Simulation summary

Zn8LaCa3 (space group P3) by DFT-LDA → average DOS within approximately ±0.4 eV of the Fermi level 0.519 states/eV per atom
Pt3NiPd8 (space group P1) by HSE06 hybrid DFT → average DOS within approximately ±0.4 eV of the Fermi level 0.620 states/eV per atom, spin polarisation near the Fermi level -54.29 %, largest on-site spin moment 1.548 μB
PtFe4Hf (space group F-43m), Ti on the Hf site, substituted fraction x = 1/4 by DFT (PBEsol) (remark: doubtful) → average DOS within approximately ±0.4 eV of the Fermi level 1.006 states/eV per atom, spin polarisation near the Fermi level -20.10 %, net spin magnetization integrated over the cell 30.37 μB, largest on-site spin moment 1.969 μB
Y5SiSe5 (space group C2/m) by MS-B86bl → average DOS within approximately ±0.4 eV of the Fermi level 0.210 states/eV per atom
Au7Ag5 (space group C2/m), Pb substituting for Ag (next to 5 Ag and 7 Au), 1 in 15 by DFT-LDA → average DOS within approximately ±0.4 eV of the Fermi level 0.272 states/eV per atom
WTa15 (space group Pm-3m) by r2SCAN meta-GGA → average DOS within approximately ±0.4 eV of the Fermi level 1.203 states/eV per atom
Ti2Rh (space group I4/mmm), Nb substituting for Ti, 2.78% Nb by r2SCAN meta-GGA → average DOS within approximately ±0.4 eV of the Fermi level 0.549 states/eV per atom
Sn2Cu5Sc (space group P4/mmm) by HSE06 hybrid DFT → average DOS within approximately ±0.4 eV of the Fermi level 0.249 states/eV per atom
SrMg5In6 (space group Cmmm) by DFT-LDA → average DOS within approximately ±0.4 eV of the Fermi level 0.408 states/eV per atom
CrRu3 (space group P-6m2), Mo substituting for Cr, 1 in 9 by HSE06 hybrid DFT (remark: doubtful: the cells may differ in a second way, such as a distortion that only some of them made, so their differences needn't come from the stated change) → average DOS within approximately ±0.4 eV of the Fermi level 0.739 states/eV per atom
Hf6GaSb2 (space group P-62m), Bi substituting for Sb, 1 in 6 by HSE06 hybrid DFT → average DOS within approximately ±0.4 eV of the Fermi level 0.285 states/eV per atom
SnAlPt5 (space group P4/mmm), neutral Al on the Sn site, 28-atom supercell by r2SCAN meta-GGA → average DOS within approximately ±0.4 eV of the Fermi level 0.476 states/eV per atom
Sn3AuLi2Sr3 (space group R32) by HSEsol+SOC → average DOS within approximately ±0.4 eV of the Fermi level 0.238 states/eV per atom
AlIn5N4P2 (space group P3m1), Zn on the In site (site 5 of 5), 20% Zn doping by HSE06 hybrid DFT → average DOS within approximately ±0.4 eV of the Fermi level 0.105 states/eV per atom
Pd3Mg4 (space group R-3), neutral interstitial H atom, 28-atom supercell by DFT (PBEsol) → average DOS within approximately ±0.4 eV of the Fermi level 0.360 states/eV per atom
Mo3TaS3Se5 (space group P3m1), neutral interstitial Cu atom, 36-atom supercell by r2SCAN+rVV10 → average DOS within approximately ±0.4 eV of the Fermi level 0.203 states/eV per atom